First-principles data

compound & symmetry & case & method & enthalpy of formation [eV atom⁻¹] & lab value \\
\hline
Pt₂SnBi₃ & R3̄ & - & r2SCAN+rVV10 & -0.28 & - \\
ZnNi₂O₄ & I4₁/a & - & r2SCAN+U & -1.22 & - \\
MoSi2-type OsAl₂ & - & - & r²SCAN & -0.63 & - \\
BeB₂C₂ & Pmmn & - & r²SCAN & -0.14 & - \\
Bi₂OTe₂ & P4/nmm & - & HSE06+D3 & -0.47 & - \\
epsilon-tantalum nitride & P6̄2m & - & r²SCAN & -1.36 & TaN (hexagonal): formation enthalpy -251 kJ/mol (298 K) \\
chalcopyrite CuGaS2 & I-42d & - & r²SCAN & -0.71 & - \\
TiTaCu & P4/nmm & - & r²SCAN & -0.06 & - \\
CaSb2Te4 & R-3m & - & r2SCAN+rVV10 & -0.60 & - \\
InGaBi2 & P-4m2 & - & GGA-PBEsol & 0.03 & - \\
potassium metaphosphate (KPO₃) & P2₁/c & spin polarisation off & HSE & -2.36 & KPO3 (monoclinic, P21/c): formation enthalpy -1246 kJ/mol \\
ZrCoP & Pnma & - & r2SCAN+rVV10 & -1.17 & - \\